- Hf<sub>4</sub>TiRu<sub>5</sub> in No. 123: r²SCAN intraband plasma frequency 4.04 eV, rms Fermi velocity ⟨v_F²⟩^(1/2) 7.37 ×10⁵ m/s, electrical resistivity times electron MFP 22.8 ×10⁻¹⁶ Ω m², ω<sub>p</sub>,min 3.80 eV, maximum plasma frequency 4.16 eV, best-axis ρλ 21.6 ×10⁻¹⁶ Ω m²
- Sc<sub>3</sub>MgCu<sub>2</sub> in No. 123: r²SCAN intraband plasma frequency 4.14 eV, rms Fermi velocity ⟨v_F²⟩^(1/2) 4.56 ×10⁵ m/s, electrical resistivity times electron MFP 13.4 ×10⁻¹⁶ Ω m², ω<sub>p</sub>,min 3.66 eV, maximum plasma frequency 4.36 eV, best-axis ρλ 12.4 ×10⁻¹⁶ Ω m²
- Sc<sub>5</sub>HfCu<sub>6</sub> in No. 65: r²SCAN intraband plasma frequency 4.14 eV, rms Fermi velocity ⟨v_F²⟩^(1/2) 4.27 ×10⁵ m/s, electrical resistivity times electron MFP 12.9 ×10⁻¹⁶ Ω m², ω<sub>p</sub>,min 3.74 eV, maximum plasma frequency 4.38 eV, best-axis ρλ 11.9 ×10⁻¹⁶ Ω m²
- CoRuIr2O8 in Cmmm: r2SCAN+U intraband plasma frequency 0.70 eV, rms Fermi velocity ⟨v_F²⟩^(1/2) 1.42 ×10⁵ m/s, electrical resistivity times electron MFP 160 ×10⁻¹⁶ Ω m², ω<sub>p</sub>,min 0.45 eV, maximum plasma frequency 0.96 eV, best-axis ρλ 98.9 ×10⁻¹⁶ Ω m²
- Y<sub>8</sub>GeSi<sub>3</sub>Te<sub>4</sub> in No. 166: r2SCAN+rVV10 intraband plasma frequency 1.73 eV, rms Fermi velocity ⟨v_F²⟩^(1/2) 5.20 ×10⁵ m/s, electrical resistivity times electron MFP 90.4 ×10⁻¹⁶ Ω m², ω<sub>p</sub>,min 1.58 eV, maximum plasma frequency 1.80 eV, best-axis ρλ 84.7 ×10⁻¹⁶ Ω m²
- Mn<sub>4</sub>O<sub>7</sub>F in No. 4: r2SCAN+U intraband plasma frequency 0.51 eV, rms Fermi velocity ⟨v_F²⟩^(1/2) 1.28 ×10⁵ m/s, electrical resistivity times electron MFP 260 ×10⁻¹⁶ Ω m², ω<sub>p</sub>,min 0.33 eV, maximum plasma frequency 0.63 eV, best-axis ρλ 181 ×10⁻¹⁶ Ω m²
- Ti<sub>6</sub>CrGa<sub>2</sub> in No. 189: r²SCAN intraband plasma frequency 1.65 eV, rms Fermi velocity ⟨v_F²⟩^(1/2) 1.77 ×10⁵ m/s, electrical resistivity times electron MFP 33.9 ×10⁻¹⁶ Ω m², ω<sub>p</sub>,min 1.21 eV, maximum plasma frequency 2.28 eV, best-axis ρλ 18.7 ×10⁻¹⁶ Ω m²
- Au6InSn in I4/mmm: r²SCAN intraband plasma frequency 6.92 eV, rms Fermi velocity ⟨v_F²⟩^(1/2) 10.4 ×10⁵ m/s, electrical resistivity times electron MFP 11.2 ×10⁻¹⁶ Ω m², ω<sub>p</sub>,min 6.69 eV, maximum plasma frequency 7.03 eV, best-axis ρλ 11.0 ×10⁻¹⁶ Ω m²
- CaAg<sub>3</sub>Al in No. 194: r²SCAN intraband plasma frequency 4.31 eV, rms Fermi velocity ⟨v_F²⟩^(1/2) 6.46 ×10⁵ m/s, electrical resistivity times electron MFP 18.0 ×10⁻¹⁶ Ω m², ω<sub>p</sub>,min 3.97 eV, maximum plasma frequency 4.94 eV, best-axis ρλ 14.3 ×10⁻¹⁶ Ω m²
- Ca<sub>3</sub>Ag<sub>7</sub>Ge<sub>4</sub> in No. 44: r²SCAN intraband plasma frequency 3.49 eV, rms Fermi velocity ⟨v_F²⟩^(1/2) 5.82 ×10⁵ m/s, electrical resistivity times electron MFP 25.5 ×10⁻¹⁶ Ω m², ω<sub>p</sub>,min 2.48 eV, maximum plasma frequency 4.58 eV, best-axis ρλ 15.7 ×10⁻¹⁶ Ω m²
- CaMgPtSn in Amm2: r²SCAN intraband plasma frequency 3.76 eV, rms Fermi velocity ⟨v_F²⟩^(1/2) 5.99 ×10⁵ m/s, electrical resistivity times electron MFP 22.4 ×10⁻¹⁶ Ω m², ω<sub>p</sub>,min 2.86 eV, maximum plasma frequency 4.14 eV, best-axis ρλ 18.5 ×10⁻¹⁶ Ω m²
- YMg12 in I4/mmm: r²SCAN intraband plasma frequency 4.53 eV, rms Fermi velocity ⟨v_F²⟩^(1/2) 7.19 ×10⁵ m/s, electrical resistivity times electron MFP 18.4 ×10⁻¹⁶ Ω m², ω<sub>p</sub>,min 4.05 eV, maximum plasma frequency 5.38 eV, best-axis ρλ 13.8 ×10⁻¹⁶ Ω m²